Simulation summary

monoclinic Cd₂O₄Rb₂Sr (space group C2/m, #12) | r²SCAN+D3(BJ) (remark: doubtful) | orientationally averaged effective hole mass (harmonic average) 1.728 m0
Sr2SiGeO6 (space group P21) | LDA | orientationally averaged effective hole mass (harmonic average) 4.114 m0
Lu4Cu4O4SSe3 (space group P4mm) | PBEsol | orientationally averaged effective hole mass (harmonic average) 0.482 m0 | Hill-averaged shear modulus GH 40.76 GPa | Young's modulus (Voigt–Reuss–Hill average) 107.3 GPa | single-crystal elastic constant C11 180.7 GPa | single-crystal elastic constant C12 77.89 GPa
LiScNiGe (space group F-43m) | rVV10 | orientationally averaged effective hole mass (harmonic average) 0.376 m0 | Hill-averaged shear modulus GH 62.77 GPa | Young's modulus (Voigt–Reuss–Hill average) 155.2 GPa | single-crystal elastic constant C11 154.6 GPa | single-crystal elastic constant C12 69.86 GPa
monoclinic CdMg₂Se₄Zn (space group Cm, #8) | BLYP+D3 | orientationally averaged effective hole mass (harmonic average) 0.406 m0
orthorhombic AgLiS (space group Cmme, #67) | PBEsol | orientationally averaged effective hole mass (harmonic average) 0.459 m0 | Hill-averaged shear modulus GH 12.44 GPa | Young's modulus (Voigt–Reuss–Hill average) 34.06 GPa | Poisson's ratio νH in the Hill approximation 0.369 | speed of sound (longitudinal, polycrystalline) 3.686 km s⁻¹
RbVN2 (space group Fd-3m) | N12-SX (remark: doubtful) | orientationally averaged effective hole mass (harmonic average) 0.314 m0
tetragonal AcHLiP (space group P4/nmm, #129) | PBEsol | orientationally averaged effective hole mass (harmonic average) 0.408 m0 | Hill-averaged shear modulus GH 36.87 GPa | Young's modulus (Voigt–Reuss–Hill average) 91.19 GPa | single-crystal elastic constant C11 149.8 GPa | single-crystal elastic constant C12 29.25 GPa